According to mBEEF, Ir2CuPd in F222 (remark: doubtful) has a ΔE_mix vs. I41/amd IrCu and I41/amd IrPd of -36.26 meV atom⁻¹.